First-principles data

r²SCAN predicts that a self-supporting film (orientation (111), thickness 1.24 nm) of TiSi2 (titanium disilicide) [Fddd] (cell setting a shortest and c longest, 20 layers thick, Si termination top and bottom with the cut 0.28 Å above the next Si layer, ordered adsorbed O at 4.4 nm⁻² on the top side only, 300 K, current flowing along [1-10], decomposed by projecting onto atomic spheres) (remark: partly reconstructed from the ideal cut) has a fraction of the ballistic conductance carried by the adsorbed O atoms of 1.1 %, a ballistic conductance projected onto layer 1 from the top (Si), normalised to the total of 1.8 %, a ballistic conductance projected onto layer 2 from the top (Si), normalised to the total of 2.0 %, a ballistic conductance projected onto layer 3 from the top (Si), normalised to the total of 2.5 %, a ballistic conductance projected onto layer 4 from the top (Ti), normalised to the total of 13.2 % and a ballistic conductance projected onto layer 5 from the top (Ti), normalised to the total of 10.8 %.

harmonic transition-state theory on RPBE//rev-vdW-DF2 predicts that SiH4* → SiH3* + H* on Si-terminated PtSi(011) (b < a < c) with 17.7 Pt nm⁻² preadsorbed (slab area 1.58 × 10⁻¹⁴ cm² per cell) (remark: the saddle has no imaginary mode on a rigid slab) has a common logarithm of the reaction probability per molecule striking the surface from the gas at 300 °C of -5.1.

ωB97X-D3(BJ) predicts that the gas-phase ligand exchange TiH(N(CH3)2)2Cl + SiH4 → TiH2(N(CH3)2)2 + SiH3Cl has a r(Ti–H) for the bond formed in the first product of 1.72 Å, a MBO of the newly formed Ti–H bond in product 1 of 0.94, a charge on Ti in the first product from Hirshfeld population analysis of 0.42 e, a length of the new silicon–chlorine bond in the second reaction product of 2.05 Å, a Mayer bond index for the Si-Cl bond formed in the second product of 1.13 and a Hirshfeld charge of the silicon atom in the second product of 0.34 e.

HSE06 gives a pair made of a vanadium-on-Si substitution and a vacant C site in 4H-silicon carbide (4H polytype, charge +2, spin 1/2, on the hexagonal site of C and the quasi-cubic site of Si, about Cs symmetry, nucleus: Si with 4 C at 1.87 to 1.89 Å, 3.11 Å from the atom with the most spin, mean of 2 alike) (remark: the isotropic part lacks core polarization) a ²⁹Si HFC Axx (principal value of smallest magnitude) of -17.3 MHz, a ²⁹Si A-tensor principal component of second-largest magnitude of -18.0 MHz and a largest-magnitude principal value of the ²⁹Si hyperfine tensor of -21.8 MHz.

HISS predicts that Ga replacing As near the interface between a HfO2 overlayer and GaAs(110) (3.1 Å into the GaAs from interface 1, the upper (110) face of GaAs against HfO2, site bonded to 4 Ga) (remark: one site in one model; a metastable level in HSE06; the same calculation in HSE06 missed its lab check) has a thermodynamic charge transition level ε(+1/0) referenced to the GaAs valence band maximum of 0.24 eV, a thermodynamic charge transition level ε(0/-1) referenced to the GaAs valence band maximum of 1.04 eV and a thermodynamic charge transition level ε(-1/-2) referenced to the GaAs valence band maximum of 0.75 eV.

HISS predicts that a Si dangling bond (backed by two Si and one Ge, a centre of the Pb family) near the interface of SiO2 on Si0.75Ge0.25(001) strained to Si (0.9 Å into the Si0.75Ge0.25 from interface 1, total charge 0, reaction: Si• + H2S → Si-SH + H) (remark: one path at one site in one model; the bonds that change differ from those named; the released atom ends up bonded, not free; an end point may not be fully relaxed; not checked against measurements) has a ΔEIS vs. DB⁰ + H2S(g) of 0.62 eV, an apparent activation energy relative to the separated neutral dangling bond and gas-phase H2S of 1.16 eV and an energy of the final state with respect to the neutral dangling bond plus free H2S of 0.14 eV.

HSE06 gives oxygen interstitial (O_i) in low-density amorphous InGaZnO4, density 5.24 g/cc (at a site where it rests at charge 0 as a peroxide ion, with O bonded to Zn at 1.96 Å, Zn at 2.10 Å, In at 2.23 Å, and O bonded to Zn at 2.01 Å, In at 2.32 Å, Fermi level at the conduction band minimum, against ½O2) (remark: a learned potential made the glass; not checked against measurements, and a related check on crystals missed; one site in one model; a lower form exists) a charged-state formation energy (q = -2) of -1.24 eV.

RPBE at r²SCAN's lattice gives the Be_{Al}–Va_{As} center in AlAs (aluminum arsenide) (charge -1, Cs symmetry, local vibrational mode: the highest of 3) a harmonic vibrational frequency (64-site supercell, single k-point) of 564 cm^-1.

r²SCAN predicts that diffusion of Nb along the coincidence interface between Ir(111) and Ti-terminated TiN(111) (commensurate 16:13 interface supercell, rotated 13.9°, TiN strained 0.8%/0.8%) (remark: this method missed its lab check; an idealized interface; metastable, as the host can rebuild around the defect) has a segregation energy referenced to the solute's lowest-energy site in bulk Ir (negative values favor segregation) of 0.19 eV.

HSE06 predicts that O-deficient site (V_O) with added H close to the a-ZrO2/a-Al2O3 interface (in the amorphous Al2O3, 5.2 Å away from interface 1) (remark: one site in one model; a nearby site is lower; a lower state of another sort isn't counted; a lower structure may be missing; the passivant doesn't stay bonded at the defect; not checked against measurements) has an energy released on binding a free H atom, with the defect in charge state +2 both before and after of 2.10 eV.

optB88-vdW//rev-vdW-DF2 predicts that OOH on the (0001) surface of ruthenium precovered with 5.9 chlorine atoms per nm² (slab area 1.02 × 10⁻¹⁴ cm² per cell) (remark: the same calculation in rev-vdW-DF2 missed its lab check on clean surfaces; an adsorbed state may be short-lived) has a formation energy referenced to gas-phase H2O and H2 of 2.99 eV.

ωB97M-V/SMD//B3LYP-D4 gives hydrolytic cleavage of the B–N bond of the BN cluster B(NH2)(OH)-NHB(NH2)2 in aqueous solution (+3 explicit H2O, pure H2O, associative) (remark: this method missed its lab check) a ΔG(separated reactants → reactant complex) at 25 °C of 16.3 kJ mol⁻¹, a Gibbs free energy of the first intermediate (adduct) relative to the separated reactants at 25 °C of 77.7 kJ mol⁻¹, a Gibbs free energy of TS2 (3 H transfers) relative to the separated reactants at 25 °C of 85.9 kJ mol⁻¹, a free energy of intermediate 2 (an adduct) with respect to the isolated reactants at 25 °C of 8.4 kJ mol⁻¹, a G_rel of the 3rd intermediate (adduct, T = 25 °C, zero at isolated reactants) of 33.2 kJ mol⁻¹ and a ΔG(TS4) vs. separated reactants (H transfer, 25 °C) of 34.2 kJ mol⁻¹.